Calculated properties

compound, space group, case, functional, remark, result
triclinic C6H12Se2, P-1, -, r²SCAN+D3(BJ)-ATM, doubtful, directionally averaged hole effective mass (harmonic mean) 4.155 mₑ
monoclinic CH7P7O4, Pc, at 1.5 GPa, DFT (LDA), doubtful, directionally averaged hole effective mass (harmonic mean) 1.286 mₑ
monoclinic MgMn2Cl6, C2/m, -, rVV10, not the ground state; doubtful, directionally averaged hole effective mass (harmonic mean) 2.851 mₑ
rhombohedral Zn2Ga3AlO8, R-3m, shear strain of +5.4% between the [1-100] and [0001] directions, DFT-r2SCAN, doubtful, directionally averaged hole effective mass (harmonic mean) 1.421 mₑ
monoclinic SiAsS3, C2/m, -, TPSS, -, directionally averaged hole effective mass (harmonic mean) 1.137 mₑ; median optical transition energy E_med 4.286 eV
Hf2PtS2Se4, Cm, +1% uniaxial strain along [001], rev-vdW-DF2, -, directionally averaged hole effective mass (harmonic mean) 0.402 mₑ; E(ε) − E(0) 0.118 meV atom⁻¹; uniaxial tensile stress (negative in compression) 0.210 GPa
orthorhombic GaBN2, Pmma, -, DFT (LDA), doubtful, directionally averaged hole effective mass (harmonic mean) 0.785 mₑ
elpasolite-type Cs2KBiBr6, -, -, DFT-r2SCAN, doubtful, directionally averaged hole effective mass (harmonic mean) 1.885 mₑ
Rb2Pt4SeS5, Cm, -, DFT-HSE06, doubtful: two programs disagree under PBEsol, directionally averaged hole effective mass (harmonic mean) 1.541 mₑ
tetragonal Ag2MnCl4, I-4, -, DFT-r2SCAN, -, directionally averaged hole effective mass (harmonic mean) 1.633 mₑ; largest atomic spin magnetic moment 4.454 μB
triclinic decane, P-1, -, DFT (LDA), -, directionally averaged hole effective mass (harmonic mean) 2.447 mₑ
rhombohedral Pb3Cd2Se5, R-3m, "under uniaxial strain of +2% in the [11-20] direction, other dimensions fixed", DFT-r2SCAN, -, directionally averaged hole effective mass (harmonic mean) 0.295 mₑ; E(ε) − E(0) 2.555 meV atom⁻¹; uniaxial tensile stress (negative in compression) 1.658 GPa